Calculations on the (530)[001] symmetric tilt CSL boundary (Σ = 17) in diamond-lattice Si with GGA-PBEsol (remark: from thin grains and few k-points, so it can be tenths of an eV off) yield an energy of the highest occupied state relative to the bulk valence-band top of -0.03 eV and an E$_{LUL}$ − E$_{CBM}$,bulk of 0.01 eV.